[r²SCAN] orthorhombic Pca2₁ ZrO2, (101)-oriented layer strained biaxially by +3%, whole-crystal polarization flip in which oxygen goes through the planes of metal atoms, by way of Pbcm (remark: not checked against measurements): ferroelectric switching energy barrier = 191.0 meV per formula unit, ½ΔP on switching, c-axis component = 78.6 μC/cm2